V<sub>Rh</sub> (q = 0) in Rh<sub>3</sub>Ru<sub>4</sub> (No. 176) (28-atom cell, Ru-rich) was studied in r²SCAN, where its formation energy E<sub>f</sub> equals 2.1 eV.
Mn3Al9Si (P63/mmc) was studied in MACE-MPA-0 (machine-learned potential), where its formation enthalpy equals -0.3 eV/atom.
Within PBEsol+DMFT, Ru<sub>Ga</sub> in L12 GaFe<sub>3</sub> (1 in 8) is found to have a long-time d-shell moment in the paramagnet (maximum over sites) of 1.827 Bohr magnetons and a max. d-shell μ<sub>inst</sub> of 2.349 Bohr magnetons.
Within PET-MAD-S 1.6+D3(BJ) (machine-learned potential), SnGa<sub>8</sub>Fr<sub>6</sub> (No. 8) (close pair) is found to have a pair interaction energy E<sub>int</sub> (negative values indicate attraction) of 0.083 eV.
Within LDA, the (10-10) surface of SnSc<sub>2</sub>MgO<sub>6</sub> (No. 164) (5.8 Å film) is found to have a VBM depth below vacuum of 5.9 eV.
Cd4As7P (P1) was studied in mTASK, where its electron effective mass equals 0.24 m0.
Within HSE06, V<sub>Al</sub> (q = 0) (site 4 of 4) in Al<sub>4</sub>GaInAs<sub>6</sub> (No. 156) (48-atom cell) (remark: doubtful: the moment doesn't fit the electron count, so bands are partly filled on this k-mesh) is found to have a calculated largest spacing between adjacent energy levels near the Fermi level of 0.557 eV, a calculated HOMO-LUMO energy gap ΔE<sub>HL</sub> of 0.000 eV, a net spin magnetic moment per cell of 2 Bohr magnetons and a largest on-site spin moment of 0.322 Bohr magnetons.
Nb<sub>In</sub> in InTi<sub>2</sub>N MAX phase (1 in 8) was studied in MS1, where its mean density of states in a window of roughly ±0.4 eV centred on E<sub>F</sub> equals 0.526 states/eV per atom.
Within r²SCAN, Al<sub>Mg</sub> in Mg<sub>2</sub>BaSi<sub>2</sub> (No. 139) (1 in 10) is found to have a mean density of states in a window of roughly ±0.4 eV centred on E<sub>F</sub> of 0.294 states/eV per atom.
Within r²SCAN, the (100) surface of Ga<sub>3</sub>MgCa (No. 119) (4.2 Å film) is found to have a mean nearest-neighbour distance of 2.686 Å, a separation of the film's two opposite outermost atomic planes of 3.503 Å and a minimum atomic pair distance r<sub>min</sub> of 2.522 Å.
Within PBEsol, the (11-20) surface of NaGeP (No. 186) (3.6 Å film) is found to have a calculated band gap of 0.9 eV.
Within EAM (force field), AgPd<sub>8</sub> (No. 12) is found to have a mean atomic volume of 15 Å^3/atom.
Within PBEsol, the (11-20) surface of CoMnGe (No. 194) (8.0 Å film) is found to have a calculated band gap of 0.0 eV.
Ru<sub>2</sub>Cr (No. 12) was studied in v2-sregTM, where its mean density of states in a window of roughly ±0.2 eV centred on E<sub>F</sub> equals 1.014 states/eV per atom.
Within r²SCAN, Ba2Au2SnAs (P-6m2) (remark: doubtful) is found to have a mean density of states in a window of roughly ±0.4 eV centred on E<sub>F</sub> of 0.424 states/eV per atom.
The (010) surface of Zr<sub>3</sub>C<sub>2</sub>O (No. 12) (4.9 Å film) was studied in PBEsol, where its vacuum work function equals 3.0 eV.